We ran PW91 on the BeO2Zn (11-20) surface (P3m1) (8.9 Å film) and found that its electron affinity is 3.35 eV. We ran GGA-PBEsol on a neutral F vacancy in Cu2NF (P-4m2) (32-atom cell) and found that its density of states within about 0.4 eV of the Fermi level is 0.371 states/eV per atom. We ran r²SCAN on Ge2Sb2Se5 (P-3m1) and found that its hole mass (harmonic mean over directions) is 0.190 m_e. We ran GGA-PBEsol on the Ge2LaNi2 (100) surface (I4/mmm) (6.2 Å film) and found that its surface energy is 1.50 J/m².